Calculated properties

r2SCAN shifted to the HSE06 gap run on NaIF4 (I4/mcm) finished: ordinary index no at 589 nm (E ⊥ c) = 1.63, refractive index at 589 nm for light polarized along c = 1.80
r2SCAN shifted to the HSE06 gap run on Ca6Co(CN2)2N3 (P21212) finished: refractive index n along [100] at λ = 589 nm = 2.38, real part of the refractive index for E ∥ b at 589 nm = 2.21, refractive index at 589 nm for light polarized along c = 2.70
r2SCAN+rVV10 shifted to the HSE06 gap run on C5H4INO (Pna21) finished: refractive index n along [100] at λ = 589 nm = 1.94, real part of the refractive index for E ∥ b at 589 nm = 2.06, refractive index at 589 nm for light polarized along c = 1.78
r2SCAN shifted to the HSE06 gap run on BaMnRhO6 (P312) finished: ordinary index no at 589 nm (E ⊥ c) = 2.76, refractive index at 589 nm for light polarized along c = 3.09
r2SCAN+rVV10 shifted to the HSE06 gap run on C24H12B2N4O4 (P-1) finished: refractive index n for 589 nm light polarised at 6° to the c axis = 1.70, index of refraction at 589 nm along a principal axis tilted 15° from a = 2.05, refractive index at 589 nm in a direction 37° from the b axis = 5.02
r2SCAN+U shifted to the HSE06 gap run on Ca2NiTe4O10Cl2 (P-1) finished: refractive index n for 589 nm light polarised at 44° to the c axis = 1.93, index of refraction at 589 nm along a principal axis tilted 44° from a = 2.06, refractive index at 589 nm in a direction 39° from the b axis = 2.10
r2SCAN+rVV10 shifted to the HSE06 gap run on Ca3SnCl8 (R-3m) finished: ordinary index no at 589 nm (E ⊥ c) = 1.88, refractive index at 589 nm for light polarized along c = 1.80
r2SCAN+rVV10 shifted to the HSE06 gap run on CsGdBeTe3 (Cmcm) finished: refractive index n along [100] at λ = 589 nm = 3.14, real part of the refractive index for E ∥ b at 589 nm = 2.58, refractive index at 589 nm for light polarized along c = 2.83
r2SCAN+rVV10 shifted to the HSE06 gap run on Tl2HgSiTe4 (I-42m) finished: ordinary index no at 589 nm (E ⊥ c) = 3.57, refractive index at 589 nm for light polarized along c = 4.92
r2SCAN+rVV10 shifted to the HSE06 gap run on TlCeSiS4 (P-1) finished: index of refraction at 589 nm along a principal axis tilted 50° from a = 2.23, refractive index at 589 nm in a direction 28° from the b axis = 2.25, refractive index n for 589 nm light polarised at 25° to the c axis = 2.27
r2SCAN+U shifted to the HSE06 gap run on Zn3V2Si4O14 (C2/c) finished: n(589 nm) nearly ⊥ bc = 1.79, real part of the refractive index for E ∥ b at 589 nm = 1.83, refractive index n for 589 nm light polarised at 3° to the c axis = 1.92
r2SCAN+rVV10 shifted to the HSE06 gap run on Cs2MgNp2S6 (C2/m) finished: refractive index n for 589 nm light polarised normal to (001) = 2.10, index of refraction at 589 nm along a principal axis tilted 30° from a = 2.30, refractive index at 589 nm in a direction 30° from the b axis = 2.35
r2SCAN shifted to the HSE06 gap run on Fr2MnH5 (I4mm) finished: ordinary index no at 589 nm (E ⊥ c) = 1.79, refractive index at 589 nm for light polarized along c = 1.76
r2SCAN+rVV10 shifted to the HSE06 gap run on CsGaZrBr6 (P-31c) finished: ordinary index no at 589 nm (E ⊥ c) = 2.23, refractive index at 589 nm for light polarized along c = 1.91
r2SCAN shifted to the HSE06 gap run on TlCaGaO4 (Cmcm) finished: refractive index n along [100] at λ = 589 nm = 2.05, real part of the refractive index for E ∥ b at 589 nm = 2.16, refractive index at 589 nm for light polarized along c = 2.29
r2SCAN+rVV10 shifted to the HSE06 gap run on FeOCl-type titanium nitride bromide finished: refractive index n along [100] at λ = 589 nm = 2.85, real part of the refractive index for E ∥ b at 589 nm = 3.10, refractive index at 589 nm for light polarized along c = 2.53
r2SCAN+rVV10 shifted to the HSE06 gap run on Cs2PuCl4F2 (C2/m) finished: refractive index n for 589 nm light polarised at 48° to the c axis = 1.65, index of refraction at 589 nm along a principal axis tilted 38° from a = 1.71, real part of the refractive index for E ∥ b at 589 nm = 1.74
r2SCAN+rVV10 shifted to the HSE06 gap run on C8H7ClO2S (P21/c) finished: real part of the refractive index for E ∥ b at 589 nm = 1.84, refractive index n for 589 nm light polarised at 5° to the c axis = 1.85, n(589 nm) nearly ⊥ bc = 1.90
r2SCAN shifted to the HSE06 gap run on NaCrP2S7 (C2) finished: refractive index n for 589 nm light polarised normal to (001) = 2.24, real part of the refractive index for E ∥ b at 589 nm = 2.41, refractive index n along [100] at λ = 589 nm = 2.48
r2SCAN shifted to the HSE06 gap run on Li2Zn(CO3)2 (R-3) finished: ordinary index no at 589 nm (E ⊥ c) = 1.75, refractive index at 589 nm for light polarized along c = 1.56
r2SCAN+rVV10 shifted to the HSE06 gap run on C7H9FO3 (P212121) finished: refractive index n along [100] at λ = 589 nm = 1.54, real part of the refractive index for E ∥ b at 589 nm = 1.58, refractive index at 589 nm for light polarized along c = 1.81
r2SCAN+rVV10 shifted to the HSE06 gap run on C5H4N2O4Zn (P21/c) finished: refractive index at 589 nm approximately along c* = 1.61, index of refraction at 589 nm along a principal axis tilted 3° from a = 1.75, real part of the refractive index for E ∥ b at 589 nm = 1.81
r2SCAN+rVV10 shifted to the HSE06 gap run on CoTeBr (R3m) finished: ordinary index no at 589 nm (E ⊥ c) = 3.54, refractive index at 589 nm for light polarized along c = 2.87
r2SCAN+rVV10 shifted to the HSE06 gap run on CsHg3Br7 (C2/m) finished: index of refraction at 589 nm along a principal axis tilted 41° from a = 1.93, real part of the refractive index for E ∥ b at 589 nm = 2.12, refractive index n for 589 nm light polarised at 38° to the c axis = 2.41
r2SCAN shifted to the HSE06 gap run on CsLi2(OH)3 (P21/m) finished: real part of the refractive index for E ∥ b at 589 nm = 1.59, refractive index n for 589 nm light polarised normal to (001) = 1.60, refractive index n along [100] at λ = 589 nm = 1.61
r2SCAN+rVV10 shifted to the HSE06 gap run on Pu2OSeBr2 (Pmc21) finished: refractive index n along [100] at λ = 589 nm = 2.92, real part of the refractive index for E ∥ b at 589 nm = 2.33, refractive index at 589 nm for light polarized along c = 3.07
r2SCAN+rVV10 shifted to the HSE06 gap run on NaHgAuSe2 (Pccm) finished: refractive index n along [100] at λ = 589 nm = 2.87, real part of the refractive index for E ∥ b at 589 nm = 3.26, refractive index at 589 nm for light polarized along c = 2.98
r2SCAN+rVV10 shifted to the HSE06 gap run on RbLiPuBr5 (C2/c) finished: refractive index at 589 nm approximately along c* = 1.71, index of refraction at 589 nm along a principal axis tilted 7° from a = 1.71, real part of the refractive index for E ∥ b at 589 nm = 1.72
r2SCAN+rVV10 shifted to the HSE06 gap run on C10H11NO2 (P21) finished: index of refraction at 589 nm along a principal axis tilted 16° from a = 1.62, refractive index n for 589 nm light polarised at 34° to the c axis = 1.77, real part of the refractive index for E ∥ b at 589 nm = 1.81
r2SCAN+rVV10 shifted to the HSE06 gap run on PdTeBrCl (P-1) finished: refractive index n for 589 nm light polarised at 20° to the c axis = 3.78, refractive index at 589 nm in a direction 42° from the b axis = 4.48, index of refraction at 589 nm along a principal axis tilted 39° from a = 4.72
r2SCAN+U+rVV10 shifted to the HSE06 gap run on Hg3CrO2F6 (C2/m) finished: refractive index at 589 nm for light polarized along c = 1.78, refractive index at 589 nm in a direction 9° from the b axis = 1.97, n(589 nm) nearly ⊥ bc = 2.03
r2SCAN shifted to the HSE06 gap with spin–orbit coupling run on Ca(OH)At (C2/m) finished: refractive index n for 589 nm light polarised at 10° to the c axis = 2.06, real part of the refractive index for E ∥ b at 589 nm = 2.09, index of refraction at 589 nm along a principal axis tilted 29° from a = 2.11